DFT results

optB86b-vdW on r2SCAN geometries predicts that vacancy-mediated silver diffusion in Mo2N (space group I4_1/amd) (on Mo's site, paired with a vacancy of Mo) (remark: not checked against measurements; the host's order may not be its lowest; the perfect host can distort, which makes this less sure; activation energies built on it missed their lab check) has a migration barrier in all three dimensions of 3.50 eV and an E_saddle,max (solute hops) − E_min (solute–vacancy pair) of 1.48 eV.
ωB97X-D3(BJ) gives gaseous TiI2⁺ (doublet, cation of: titanium diiodide) a harm. freq. (mode 1/3, ascending) of 48 cm-1, a harm. freq. (mode 2/3, ascending) of 307 cm-1 and a harm. freq. (mode 3/3, ascending) of 399 cm-1.
HSE06 hybrid DFT gives one H sitting in an O vacancy of amorphous In-Ga oxide having In:Ga = 1:2 (mean over 3 sites with 1 In + 3 Ga around the site, Fermi level at the conduction band minimum, against ½O2 and ½H2) (remark: a learned potential made the glass; not checked against measurements; some of its traps are shallow in r2SCAN, and may ionise in a larger cell) a formation energy in charge state -1 of 5.24 eV.
DD-PBE0 on HSE06 geometries predicts that Al on Si's site next to C on N's site in β-Si3N4 (space group P63/m) (charge +1, spin 1/2, on the N site with 3 Si at a mean 1.73 Å, about C1 symmetry, nucleus: C with 1 N at 1.54 Å, 2 Si at 1.93 Å and 1 Al at 2.26 Å, part of the defect and with the most spin) has a ¹³C Fermi contact term a of 67.5 MHz, a ¹³C anisotropic hyperfine parameter b (A∥ = a + 2b) of 59.9 MHz and a net unpaired spin inside the atomic Voronoi polyhedron of 0.603 electrons.
HSE06 ΔSCF predicts that a Si atom (bonded to 3 O at 1.62 to 1.64 Å and 1 C at 1.80 Å; bonded to the added C; 2.7 Å into the amorphous SiO2 from the interface) at interstitial C (charge -1; spin moment 1 μB; 4.5 Å into the amorphous SiO2 from the interface) in a stack of SiO2 on a 4H-SiC(11-20) substrate (remark: atoms' shifts narrowly missed their lab check; one small model of the interface; the mean of any spin-split line; the frozen core made Si's shifts 12% too large in test molecules; includes this model's interface dipole) has a ΔEB(Si 2p) relative to the mean EB inside the 4H-SiC without the defect of 0.69 eV.
r2SCAN ΔSCF predicts that the molybdenum interstitial in α-Al2O3 (charge 0, atom: Al with 6 O at 1.83 to 2.17 Å and 1 Mo at 2.22 Å, 2.2 Å from the defect) (remark: such values missed their lab check, which had only other elements) has an Al 2p XPS chemical shift relative to the defect-free host of -1.01 eV, an Al 2p initial-state CLS vs. defect-free bulk of -0.31 eV and a screening contribution to the Al 2p binding-energy shift with respect to the pristine crystal of -0.70 eV.
DFT-LDA predicts that Ca and Ti co-doped wurtzite AlN (8.33% and 8.33% of cation sites, respectively) (stress-free, one quasi-random Al40Ca4Ti4N48 cell, single domain) (remark: not checked against measurements) has a stiffness coefficient C11 of 331 GPa, a stiffness coefficient C12 of 145 GPa, a stiffness coefficient C13 of 124 GPa, a stiffness coefficient C33 of 283 GPa and a stiffness coefficient C44 of 98 GPa.
ωB97X-D3(BJ) predicts that gaseous SnHI2⁺ (singlet, cation of: hydridodiiodotin) has a harm. freq. (mode 1/6, ascending) of 62 cm-1, a harm. freq. (mode 2/6, ascending) of 233 cm-1, a harm. freq. (mode 3/6, ascending) of 290 cm-1, a harm. freq. (mode 4/6, ascending) of 369 cm-1, a harm. freq. (mode 5/6, ascending) of 551 cm-1 and a harm. freq. (mode 6/6, ascending) of 2042 cm-1.
ωB97M-V/SMD//B3LYP-D4 gives aqueous Si–N bond cleavage in SiF3-NH2 (Si3N4 cluster model) by H2O with the assistance of H3PO4 (3 further explicit waters, etchant at 1 mol/L, associative path) (remark: this method missed its lab check; ωB97M-V's Si-N barriers are far below those from measured etch rates) a gas-phase electronic contribution to the activation free energy at 25 °C of 42.2 kJ mol⁻¹, an implicit-solvent correction to the activation free energy at 25 °C of 40.8 kJ mol⁻¹, a ZPE contribution to ΔG‡ at 25 °C of -11.4 kJ mol⁻¹, a thermal enthalpy contribution to ΔG‡ at 25 °C of 2.3 kJ mol⁻¹ and a ΔG‡ − ΔH‡ at 25 °C (entropic term, −TΔS‡) of -7.5 kJ mol⁻¹.
r2SCAN+rVV10 gives the reaction Si-O + HCl → Si-Cl + H-O of one molecule with one Si-O bond in low-k organosilicate glass (SiCOH) with a 1:3 CH3:Si ratio (Si30C10O55H30 supercell) (at one 1.62 Å bond picked for a low transition state, with the attacked Si bonded to 4 O, and the leaving O to 2 Si at an angle of 122° to the bond, at the transition state) (remark: the glass is a bond-switching model) an imaginary frequency (rest of the glass fixed) of 99 cm-1, a Si–O distance (attacked atom to leaving atom) of 1.77 Å, a distance between the attacked Si and the Cl of the molecule of 2.65 Å, a separation between the incoming molecule's Cl and the transferred H of 1.67 Å and a distance between the leaving-group oxygen and the transferring hydrogen of 1.10 Å.
one-shot HSE06 on r2SCAN+rVV10 orbitals and geometries predicts that an isolated slab with 5 metal-atom layers built from bulk non-polar Pbcn HfO2 in the (010) orientation (indexed on a 4.9 × 5.7 × 5.2 Å cell, bare) (remark: not checked against measurements; the k-mesh can miss a band edge) has an EA (bulk band edge, mean of both faces) of 1.98 eV.
PBE0-D3(BJ)//ωB97X-D3(BJ) predicts that gaseous TiOF⁻ (triplet, anion of: fluorooxotitanium) (remark: the singlet is spin-contaminated, so the true gap may differ much; a ground state's spin is unsure) has a singlet–triplet electronic energy gap (ES − ET) of 0.10 eV.